Simulation summary

HSE03 predicts that a tetragonal scheelite BiVO4(001) slab in I41/a (d_slab = 8.7 Å) has an E_vac − E_VBM of 7.9 eV.

GGA-PBE gives an AuCu3-type LaSn3(111) slab (d_slab = 5.6 Å) a mean NN distance of 3.264 Å, a slab thickness d between the centres of the outermost atoms of 2.721 Å and a minimum interatomic distance of 3.217 Å.

DFT-LDA gives a neutral As vacancy (site 1 of 2) in TiP-type ZrAs in P63/mmc (32-atom simulation cell, Zr-rich chemical potentials) (remark: doubtful: it includes the strain energy of another functional's geometry) an E_f of 1.9 eV.

PBE+D3(BJ) gives a nanosheet of brucite MgH2O2 in P-3m1 (layer count 5) an E_vac − E_VBM of 4.5 eV.

GGA-PBEsol predicts that an orthorhombic FeCoPt(100) slab in Imm2 (d_slab = 6.6 Å) has a magnetization M of 1.7 μB per atom.

PBE0@PBE predicts that Ge2N2O in Cmc21 has a calculated band gap of 4.7 eV.

GGA-PBEsol gives WTiV2O8 in Pm an average bond length from V to its 6 closest atoms of 1.949 Å.

SevenNet-0+D3(BJ) (machine-learned potential) predicts that half-Heusler LaPtBi has an ω_max(Γ) of the simulation cell of 140.9 cm^-1.

DFT-LDA gives rhombohedral YAgF4 in R-3m (remark: doubtful: it includes the strain energy of another functional's geometry) a heat of formation of -3.3 eV/atom.

DFT-LDA predicts that a nanosheet of monoclinic WTeSe in Pm (1 ML) (remark: doubtful: it includes the strain energy of another functional's geometry) has a heat of formation of -0.3 eV/atom.

PBE+D3(BJ) predicts that Cd substituting for Al in AlB2N3 in I-4m2 (1 in 5) has a calculated largest eigenvalue gap in the neighborhood of the Fermi level of 2.929 eV and a calculated ε(lowest unoccupied) − ε(highest occupied) of 0.000 eV.

When GaS (P63/mmc) is measured, the ionisation energy is 6.5 eV. HSE06@PBE gives a nanosheet of beta-GaS (layer count 2) an E_vac − E_VBM of 6.4 eV.

PW91 predicts that Ta3Hf2C5 in Cm (remark: doubtful: it includes the strain energy of another functional's geometry) has a heat of formation of -0.2 eV/atom.

r²SCAN gives the (100) surface of CdSb2 in Pna21 (11.3 Å film) a CBM depth below vacuum of 3.5 eV.

GGA-PBEsol gives an orthorhombic MgZn2O3(010) slab in Imm2 (d_slab = 14.5 Å) a CBM depth below vacuum of 4.6 eV.

PBE+D3(BJ) predicts that a nanosheet of rhombohedral AsSbSeTe2 in R3m (layer count 2) has a calculated minimum direct band gap of 0.628 eV.